Simulation summary

Within r²SCAN, N on B's site next to interstitial H in h-BN in P63/mmc (at the measured lattice, charge 0, Cs symmetry, local vibrational mode: the only one, mainly a stretch of N-H) is found to have a 1D anharmonic fundamental frequency along this mode of 3472 cm^-1, an anharmonic first-overtone frequency of 6803 cm^-1, an anharmonic fundamental wavenumber with deuterium substituted for hydrogen of 2567 cm^-1, a frequency ratio r = ω_H/ω$_{D}$ including anharmonicity of 1.352 and a relative anharmonic shift from the harmonic wavenumber of -3.8 %.